Computed values

Formula, Space group, System, Theory, Result, measured
Zn3Hg2S4Se, I-4m2, -, HSE06, density ρ 5.852 g/cm^3; average nearest-neighbor distance ⟨d_NN⟩ 2.434 Å; cell parameter a 3.984 Å; c lattice constant 28.76 Å; mean bond length between the Zn site and its 4 nearest neighbours 2.373 Å, -
PdPtCoTe6, P312, -, PBEsol, density ρ 8.916 g/cm^3; average nearest-neighbor distance ⟨d_NN⟩ 2.573 Å; cell parameter a 6.857 Å; c lattice constant 5.150 Å; mean bond length between the Co site and its 6 nearest neighbours 2.541 Å, -
silver tetracyanoborate, P-43m, biaxially strained by -1.6% in the (001) plane, HSE06, density ρ 1.922 g/cm^3; average nearest-neighbor distance ⟨d_NN⟩ 1.306 Å; minimum distance from N to its nearest neighbors 1.151 Å; maximum first-shell N–neighbour separation r_max 1.151 Å; out-of-plane strain normal to (001) 2.770 %, "unstrained AgBC4N4 (cubic, P-43m): density = 1.964 g/cm³ (X-ray density)"
CuInSn, I-4m2, -, r²SCAN, density ρ 7.715 g/cm^3; average nearest-neighbor distance ⟨d_NN⟩ 2.749 Å, -